DFT results

Crystal & Space group & Case & Method & Remark & Result \\
\hline
rhombohedral Sc$_{4}$Zn$_{3}$Si & R$\bar{3}$m & - & HSE06 & doubtful: it includes the strain energy of another functional's geometry & formation energy from the elements -0.48 eV/atom \\
monoclinic Ag$_{7}$Al & C2/m & - & BEEF-vdW & - & DOS near E$_{F}$ (about ±0.4 eV) 0.290 states/eV per atom \\
cubic MgIrCoAl & F$\bar{4}$3m & - & r²SCAN+rVV10 & - & DOS near E$_{F}$ (about ±0.4 eV) 0.486 states/eV per atom \\
triclinic Mg$_{2}$CuAs$_{2}$O$_{8}$ & P$\bar{1}$ & (001) slab, film thickness 18.6 Å & PBEsol & - & IP 6.87 eV \\
rhombohedral Y$_{3}$C$_{2}$ & R$\bar{3}$m & - & AM05 & - & DOS near E$_{F}$ (about ±0.2 eV) 0.367 states/eV per atom \\
Y3RhSi3 & P-1 & Ge substituting for Si (next to 1 Rh, 1 Si and 7 Y), 1 in 12 & HSE06 & - & DOS near E$_{F}$ (about ±0.4 eV) 0.429 states/eV per atom \\
triclinic LiC$_{2}$HO$_{2}$ & P$\bar{1}$ & (010) slab, film thickness 9.4 Å & PBEsol & - & electron affinity 3.34 eV \\
tetragonal LaScPd$_{2}$ & P4/mmm & (110) slab, film thickness 7.2 Å & HSE06 & - & calculated E$_{gap}$ 0.00 eV \\